First-principles data

According to DFT (LDA), B2 PdCu (+1.5% (110) biaxial strain) has a mean Fermi velocity of 3.747 10⁵ m/s.